Computed values

Q: What does DFT-HSE06 give for HgPbS2 (#156)?
A: The calculated band gap Eg is 1.27 eV.

Q: What does DFT-HSE06 give for hafnium disilicide (#180) (in the VSi2 lattice)?
A: The calculated band gap Eg is 0.00 eV.
In the lab, unstrained HfSi2 (Cmcm) shows a band gap of 0 eV (metallic, no gap).

Q: What does HISS give for TaAg2AsO6 (#2)?
A: The calculated band gap Eg is 4.05 eV.

Task: estimate the r2SCAN+D3(BJ) result for V3HfS3Se5 (#6) (in the HfPt3S3Se5 lattice).
Answer: calculated band gap Eg 0.00 eV